DFT results

When an Y/ZnO(10$\bar{1}$0) Schottky junction is calculated with r2SCAN with HSE06 band edges (remark: this method failed its lab check), the n-type SBH is -0.05 eV and the p-type SBH is 2.55 eV. We ran r2SCAN+rVV10 on the P4$_{1}$2$_{1}$2 SiO$_{2}$(001)/Im$\bar{3}$m Ta(100) interface (remark: this method missed its lab check) and found that its bulk-crystal DC dielectric constant of the film material in the thickness direction is 3.85 and its optical permittivity ε$_{opt}$ of the film material (bulk crystal, along the film normal) is 2.24. When P-3m1 MgI2(0001) on C2/c VS4(11-1) is calculated with r2SCAN+rVV10 with HSE06 band edges, the hole barrier from MgI$_{2}$ into VS$_{4}$ is -1.35 eV and the electron barrier from VS$_{4}$ into MgI$_{2}$ is 1.23 eV. When P63/mmc BN(0001) on Pbcm CaNb2O4(011) is calculated with r2SCAN+rVV10 with HSE06 band edges, the hole barrier from BN into CaNb$_{2}$O$_{4}$ is -3.38 eV and the electron barrier from CaNb$_{2}$O$_{4}$ into BN is 0.05 eV. When the I4/m Nb$_{4}$N$_{5}$(001)/P4/nmm BaHI(001) interface is calculated with r2SCAN+rVV10 with HSE06 band edges (remark: this method failed a lab check: a barrier's change between two metals on one substrate), the n-type SBH is 0.31 eV and the p-type SBH is 3.19 eV. When Re(0001) in contact with La$_{2}$SiO$_{5}$(100) is calculated with r2SCAN+rVV10 with HSE06 band edges, the n-type SBH is 2.50 eV. We ran r2SCAN on a PdSi/Si(100) Schottky junction, with Ga segregated at the interface and found that its interfacial energy is 0.94 J/m². When the Im$\bar{3}$m Nb(100)/Fm$\bar{3}$m PbS(100) interface is calculated with r2SCAN+rVV10 with HSE06 band edges (remark: this method failed a lab check: a barrier's change between two metals on one substrate), the p-type SBH is 0.36 eV. When an Au$_{3}$Zn/InGaAs$_{2}$(001) Schottky junction is calculated with r2SCAN with HSE06 band edges (remark: this method failed its lab check), the n-type SBH is 0.19 eV and the p-type SBH is 0.33 eV. When the P4$_{2}$/mnm MoO$_{2}$(001)/Pnma GeS(001) interface is calculated with r2SCAN+rVV10 (remark: this method failed a lab check: work of separation), the separation work is 0.77 J/m². When Sc(0001) in contact with LaScO$_{3}$(001) is calculated with r2SCAN+rVV10 with HSE06 band edges, the n-type SBH is 1.12 eV. When the Fm$\bar{3}$m HfO$_{2}$(110)/Pcca BiGaO$_{3}$(001) interface is calculated with r2SCAN+rVV10, the separation work is 1.82 J/m², the d$_{min}$ (film–substrate) is 1.88 angstrom and the interface dipole (ID) is -0.84 eV. We ran r2SCAN+rVV10 on Ag(111) in contact with SnO(001) (remark: this method failed a lab check: a work of adhesion's change between two substrates) and found that its ideal work of separation (W$_{sep}$) is 0.82 J/m², its interfacial work of adhesion (bounded above by 2γ of the metal) is 0.82 J/m² and its contact angle (CA) is 110 degrees. When the Pm$\bar{3}$m HfIr$_{3}$(111)/C2/c Ta$_{2}$O$_{5}$(100) interface is calculated with r2SCAN+rVV10 (remark: this method failed a lab check: work of separation), the separation work is 1.90 J/m². We ran r2SCAN+rVV10 on the I4/mmm ZrAl$_{3}$(001)/P4/mmm NbIr(110) interface and found that its separation work is 5.71 J/m², its d$_{min}$ (film–substrate) is 2.63 angstrom and its contact potential difference is -0.45 eV. We ran r2SCAN+rVV10 on the F$\bar{4}$3m GaAs(110)/I$\bar{4}$2d AgInS$_{2}$(110) interface and found that its separation work is 1.38 J/m², its closest approach of atoms across the junction is 2.31 angstrom and its interfacial dipole step Δ$_{dip}$ is -0.24 eV. When P6$_{3}$/mmc WS$_{2}$(0001) on P$\bar{4}$m2 Ga$_{2}$AsP(112) [zincblende (110)] is calculated with r2SCAN+rVV10 with HSE06 band edges, the hole barrier from WS$_{2}$ into Ga$_{2}$AsP is -0.03 eV and the electron barrier from Ga$_{2}$AsP into WS$_{2}$ is -0.29 eV. When a film of crystalline Mo$_{3}$AlC$_{4}$ on amorphous Al$_{2}$O$_{3}$, with 2 interfacial O atoms per nm² is calculated with r2SCAN (remark: a learned potential made the glass; this method failed its lab check), the effective work function of the metal on the dielectric is 3.981 eV. When the Fddd TiSi$_{2}$(001)/I$\bar{4}$ InPS$_{4}$(100) interface is calculated with r2SCAN+rVV10 (remark: this method failed a lab check: work of separation), the separation work is 1.24 J/m². We ran r2SCAN+rVV10 on R-3c AlF3(01-12) on Fm-3m TaN(100) (remark: this method missed its lab check) and found that its film k-value (static, out-of-plane) is 4.87. When Pd(111) on CaSnO3(001) (orthorhombic perovskite structure) is calculated with r2SCAN+rVV10, the vertical distance across the interface is 1.73 angstrom. When the P4/mbm Nb$_{3}$Si$_{2}$(110)/I$\bar{4}$2d AgGaS$_{2}$(101) interface is calculated with r2SCAN+rVV10 with HSE06 band edges (remark: this method failed a lab check: a barrier's change between two metals on one substrate), the n-type SBH is 0.86 eV and the p-type SBH is 1.41 eV. We ran r2SCAN+rVV10 on Cd(0001) in contact with MgO(001) (remark: this method failed a lab check: a work of adhesion's change between two substrates) and found that its ideal work of separation (W$_{sep}$) is 0.47 J/m², its interfacial work of adhesion (bounded above by 2γ of the metal) is 0.47 J/m² and its contact angle (CA) is 88 degrees. We ran r2SCAN+rVV10 with HSE06 band edges on monolayer WS2 on MoSi2(110) (remark: this method failed a lab check: a barrier's change between two contacts, against spectra) and found that its n-type SBH is 0.434 eV and its p-type SBH is 1.632 eV. When substitutional S on the Si site at the Ti$_{5}$Si$_{3}$(10$\bar{1}$1)/Si(001) interface (1.69×10¹⁴ per cm²) is calculated with r2SCAN (remark: another sort of site lies lower; the contact is strongly strained; a lone dopant may differ; an idealized interface; this method failed its lab check), the energy on the substitutional site in the interior of Si relative to the main interface site is 2.33 eV, the relative energy (Si site in the 7th atomic layer of Si vs. main interface site) is 2.29 eV, the relative energy (Si site in the 3rd Si atomic layer vs. main interface site) is 1.18 eV, the ΔE vs. main interface site (Si site, atomic layer 1 of Si) is 0.84 eV, the substitutional site energy on the Si site at the interface, relative to the main interface site is 0.00 eV and the relative energy for Si-site substitution in the fourth Ti$_{5}$Si$_{3}$ atomic layer (main interface site = 0) is 0.28 eV. When monolayer MoSe2 on TiN(100) is calculated with r2SCAN+rVV10, the unrelaxed work of separation W$_{sep}$ is 0.874 J/m², the out-of-plane spacing between the 2D layer and the electrode is 2.887 angstrom, the work function Φ of the contact is 2.809 eV and the change in vacuum level upon adsorption of the 2D material is 1.227 eV. When a ScCu/AlGaN$_{2}$(0001) Schottky junction is calculated with r2SCAN, the interfacial energy is -1.03 J/m². When the P6$_{3}$/mmc NiSb(10$\bar{1}$0)/C2/c YNbO$_{4}$(010) interface is calculated with r2SCAN+rVV10 (remark: this method failed a lab check: work of separation), the separation work is 0.34 J/m². When BaTiO$_{3}$/Sr$_{0.5}$Pb$_{0.5}$Sn$_{0.75}$Ti$_{0.25}$O$_{3}$, pseudomorphic on Sr$_{0.5}$Pb$_{0.5}$Sn$_{0.75}$Ti$_{0.25}$O$_{3}$(001) is calculated with a dielectric-dependent hybrid+SOC, the hole barrier from BaTiO$_{3}$ into Sr$_{0.5}$Pb$_{0.5}$Sn$_{0.75}$Ti$_{0.25}$O$_{3}$ is -0.379 eV, the calculated bandgap of BaTiO$_{3}$ is 3.144 eV and the calculated bandgap of Sr$_{0.5}$Pb$_{0.5}$Sn$_{0.75}$Ti$_{0.25}$O$_{3}$ is 3.965 eV. When the I4/mmm TiAl$_{3}$(001)/Fm$\bar{3}$m Ac(100) interface is calculated with r2SCAN+rVV10, the separation work is 2.17 J/m², the d$_{min}$ (film–substrate) is 3.29 angstrom and the contact potential difference is 1.72 eV. We ran r2SCAN with HSE06 band edges on a Ru/CdSe(0001) Schottky junction (remark: this method failed a lab check: a barrier's change between two contacts on one III–V crystal; this method failed a lab check: a barrier's change between two nitrides or other such compounds on Si or Ge) and found that its n-type SBH is -0.53 eV and its p-type SBH is 1.95 eV. We ran r2SCAN with HSE06 band edges on a CrSi/c-BN(110) Schottky junction (remark: this method failed its lab check) and found that its n-type SBH is 2.62 eV and its p-type SBH is 3.16 eV.